r2SCAN run on Cu4Mg2CaSr (space group P4/mmm), uniaxial [100] strain of +2%, laterally clamped finished: average nearest-neighbor distance = 2.735 angstrom, shortest Cu nearest-neighbour distance = 2.457 angstrom, d_max from Cu to its first coordination shell = 2.776 angstrom
r2SCAN run on Ta2VWN4 (space group P3m1), -3.6% biaxial strain in the (0001) plane, other dimensions held finished: average nearest-neighbor distance = 2.114 angstrom, shortest N nearest-neighbour distance = 2.032 angstrom, d_max from N to its first coordination shell = 2.200 angstrom
r2SCAN run on Ti3HfC3Si (space group R3m), uniaxial [0001] strain of +1%, laterally clamped finished: average nearest-neighbor distance = 2.222 angstrom, shortest Ti nearest-neighbour distance = 2.103 angstrom, d_max from Ti to its first coordination shell = 2.254 angstrom
r2SCAN run on Zn2CaAs2 (space group P4/nmm), at the lattice parameters of CaCu2As2 finished: average nearest-neighbor distance = 2.574 angstrom, average distance from the Zn site to the atoms in its nearest-neighbour shell = 2.474 angstrom
PBEsol run on Al4FeMnMo6C4 (space group Cm), uniaxial [010] strain of +2.4%, laterally clamped finished: average nearest-neighbor distance = 2.208 angstrom, shortest Mn nearest-neighbour distance = 1.938 angstrom, d_max from Mn to its first coordination shell = 1.957 angstrom
r2SCAN run on Lu3O4I (space group P4/mmm), on the lattice of Lu3O4At finished: average nearest-neighbor distance = 2.353 angstrom, I-site bond length averaged over the 20 nearest neighbours = 3.763 angstrom
r2SCAN+rVV10 run on CrMo2O8 (space group P-3m1), on the lattice of WMo2O8 finished: average nearest-neighbor distance = 1.773 angstrom, Cr-site bond length averaged over the 6 nearest neighbours = 1.896 angstrom
r2SCAN run on PbAuZr (space group Pnma), at the lattice parameters of ZrAuSn finished: average nearest-neighbor distance = 2.813 angstrom, Pb-site bond length averaged over the 10 nearest neighbours = 3.015 angstrom